Computed values

- K<sub>2</sub>AlInO<sub>4</sub> (potassium aluminum indium oxide) in P2/m: vdW-DF-cx formation energy -2.10 eV atom⁻¹
- FeCoSn2Si2 in C2: WC (remark: doubtful: it includes the strain energy of another functional's geometry) formation energy -0.10 eV atom⁻¹
- MgZrIrNi in F-43m: LDA formation energy -0.57 eV atom⁻¹
- Sc<sub>2</sub>SeTe in R-3m: r²SCAN formation energy -1.57 eV atom⁻¹
- Ti-Ni-Cu compound TiNi<sub>3</sub>Cu<sub>2</sub> in P4/mmm: LDA (remark: doubtful: it includes the strain energy of another functional's geometry) formation energy -0.18 eV atom⁻¹
- Ta-Mo-Zn-Pt compound TaMoZnPt in Pmmm: PBEsol formation energy -0.27 eV atom⁻¹
- V-Ga compound V<sub>5</sub>Ga in Cmmm: PBEsol formation energy -0.13 eV atom⁻¹
- Cu<sub>2</sub>MgSiO<sub>4</sub> in C2/m: MACE-MPA-0+D3(BJ) (machine-learned potential) formation energy -1.97 eV atom⁻¹
- Re<sub>3</sub>SnS<sub>6</sub>Se<sub>2</sub> in P3m1: LDA (remark: doubtful: it includes the strain energy of another functional's geometry) formation energy -0.28 eV atom⁻¹
- Ag2SbTe in P-6m2: mBEEF formation energy 0.01 eV atom⁻¹
- PtPd<sub>2</sub>Si<sub>2</sub> (platinum palladium silicide) in P4/mbm: WC (remark: doubtful: it includes the strain energy of another functional's geometry) formation energy -0.55 eV atom⁻¹
- Ag-Cu-Sn compound AgCuSn in Cc: PBEsol formation energy 0.08 eV atom⁻¹
- Ba2GeS2Se2 in P21/m: BEEF-vdW formation energy -1.53 eV atom⁻¹
- Sr-Pd-Ag compound Sr<sub>2</sub>PdAg in P4/mmm: LDA formation energy -0.38 eV atom⁻¹
- Nb-Ta-W compound NbTa<sub>2</sub>W<sub>3</sub> in P-3m1: SCAN+rVV10 formation energy -0.07 eV atom⁻¹
- La2MgScNi4Ga4 in C2/m: LDA (remark: doubtful: it includes the strain energy of another functional's geometry) formation energy -0.55 eV atom⁻¹
- Li-Zr-Rh-Sn compound LiZrRhSn in F-43m: RPA@r2SCAN formation energy -0.83 eV atom⁻¹
- TiIrGe (titanium iridium germanide) in F-43m: LAK formation energy -0.76 eV atom⁻¹
- ZnHg<sub>3</sub>S<sub>2</sub>Se<sub>2</sub> in C2: MACE-MPA-0 (machine-learned potential) formation energy -0.31 eV atom⁻¹
- Sc2SiGeSe6 in R3: r2SCAN+rVV10 (remark: doubtful: it includes the strain energy of another functional's geometry) formation energy -1.17 eV atom⁻¹
- MgHg<sub>3</sub>Se<sub>3</sub>Te in Pmm2: rMS-RPBEl formation energy -0.43 eV atom⁻¹
- SnTaGe2 in P3m1: PET-OMat-S (machine-learned potential) formation energy 0.30 eV atom⁻¹
- CaIn2Ge2 in P-3m1: r²SCAN formation energy -0.37 eV atom⁻¹
- Sb<sub>4</sub>Si<sub>3</sub>GeS<sub>4</sub> in I-42m: SCAN (remark: doubtful: it includes the strain energy of another functional's geometry) formation energy 0.27 eV atom⁻¹